First-principles data

crystal, space group, system, theory, remark, result
cassiterite (SnO2), -, "F_O, charge state +1, free-carrier scattering neglected, directionally averaged", PBEsol (partly with r2SCAN force constants) + T-matrix and Boltzmann transport, the same calculation in r2SCAN missed its lab check on dopants that give free carriers; the defect's scattering is probably a little low, defect concentration for a 10% reduction in lattice thermal conductivity at 300 K 1.3e+20 cm⁻³
InGaZnO4 quenched into the amorphous state at 270 K ps⁻¹, -, "In atom (bonded to 6 O at 2.06 to 2.38 Å), quenched structure 1, no defects", LAK on r2SCAN geometries, "such values missed their lab check, which had only other elements; a learned potential made the glass", ¹¹⁵In NQCC (C_Q) -188 MHz
InP, "F-43m, No. 216", "stretched along [100] with all other stress components relaxed to a constant 4 GPa hydrostatic pressure, stress and strain in excess of their hydrostatic values", r2SCAN meta-GGA, -, "ε_trans (⊥ load, ⊥ [010]) at ε_axial = +1% -0.4 %; ε_trans (⊥ load, ⊥ [010]) at ε_axial = +2.5% -0.9 %; ε_trans (⊥ load, ⊥ [010]) at ε_axial = +5% -1.8 %; ε_trans (⊥ load, ⊥ [010]) at ε_axial = +7.5% -2.7 %; ε_trans (⊥ load, ⊥ [010]) at ε_axial = +10% -3.4 %; ε_trans (⊥ load, ⊥ [010]) at ε_axial = +12.5% -4.2 %"
OH⁻-induced splitting of Ge(OH)3-SiH3 (SiGe model cluster) at its Ge–Si bond under aqueous conditions, -, "3 added explicit waters, c(etchant) = 1 mol/L, along the associative path", PBE0-D3(BJ)/SMD//B3LYP-D4, this method missed its lab check; the change with temperature is unreliable; ωB97M-V's barriers for Ge and SiGe are far above those from measured etch rates, per-bond log10 TST rate (rate in s⁻¹) for 1 M etchant at T = 80 °C -0.3
rutile (TiO2), -, "Cu_Ti, charge -1, spin 1, about D2h symmetry, nucleus: Cu with 6 O at 1.99 Å, part of the defect and with the most spin", HSE06 hybrid DFT, -, atomic spin population (Voronoi partitioning) 1.094 electrons; PAW-sphere s spin population of the atom -0.006 electrons; integrated p spin density inside the atomic PAW sphere -0.011 electrons; integrated d spin density inside the atomic PAW sphere 1.117 electrons
the reactant complex of the gas-phase oxidative addition Ir(C2H4)Cp + NH3 → IrH(C2H4)(NH2)Cp, -, singlet, PBE0-D3(BJ)//ωB97X-D3(BJ), not checked against measurements, relative enthalpy ΔH at 298 K (isolated reactants taken as zero) -119.7 kJ/mol
antiparallel bilayer of WS2 midway between AbA BaB and AbA CbC stacking, -, "stacking order: bottom → top, anions: uppercase", optB86b-vdW, not checked against measurements; sensitive to the choice of valence shells, total energy referenced to the AbA BaB-stacked structure 20.71 meV per unit cell; spacing of the atomic planes bounding the van der Waals gap 3.204 Å
gas-phase reaction GeH3(SH) → GeH2 + H2S, -, -, r2SCAN-D4//PBE0-D3(BJ), not checked against measurements; the saddle lies below the separated products, "enthalpy of activation, ΔH‡, at T = 298 K for one step 183.8 kJ/mol"